At the GGA-PBEsol level, orthorhombic ordered Ba0.5Sr0.5O2 (Cmmm, No. 65) (+1% biaxial strain in the (100) plane) (remark: without LO-TO splitting) shows a highest optical phonon frequency at Γ of 923 cm-1.
At the HSE level, tetragonal Sr2Mn2OTe2F2 (I4/mmm, No. 139) (remark: without LO-TO splitting) shows a highest optical phonon frequency at Γ of 361 cm-1.
At the PBEsol+D3 level, rhombohedral RbK4CuSb2 (R-3m, No. 166) (remark: without LO-TO splitting) shows a highest optical phonon frequency at Γ of 255 cm-1.
According to PET-OMat-S (machine-learned potential), Ag6InSn (Fm-3m) (remark: without LO-TO splitting) has a highest optical phonon frequency at Γ of 145 cm-1.
According to r²SCAN, tetragonal BaCuAlSi2 (I-4m2, No. 119) (+0.8% uniaxial strain along [001]) (remark: without LO-TO splitting) has a highest optical phonon frequency at Γ of 342 cm-1.
At the r²SCAN level, orthorhombic strontium stannate (Cmcm, No. 63) (+1.6% uniaxial strain along [100], other dimensions held) (remark: without LO-TO splitting) shows a highest optical phonon frequency at Γ of 672 cm-1.
According to MACE-MPA-0 (machine-learned potential), tetragonal LaScS2 (P4/mmm, No. 123) (remark: without LO-TO splitting) has a highest optical phonon frequency at Γ of 296 cm-1.
At the PET-OMAD-S (machine-learned potential) level, cubic Pt3Rh (Pm-3m, No. 221) (at 2 GPa) (remark: without LO-TO splitting) shows a highest optical phonon frequency at Γ of 216 cm-1.
According to GGA-PBEsol, ilmenite-type MnNiO3 (-2% biaxial strain in the (0001) plane) (remark: without LO-TO splitting) has a highest optical phonon frequency at Γ of 654 cm-1.
At the r²SCAN level, L12 Pd3Sn (Pm-3m) (remark: without LO-TO splitting) shows a highest optical phonon frequency at Γ of 198 cm-1.
According to r²SCAN, tetragonal SrAgAuGe2 (I-4m2, No. 119) (remark: without LO-TO splitting) has a highest optical phonon frequency at Γ of 217 cm-1.
At the HSE level, monoclinic Zr2RuGe (P21/m, No. 11) (remark: without LO-TO splitting) shows a highest optical phonon frequency at Γ of 241 cm-1.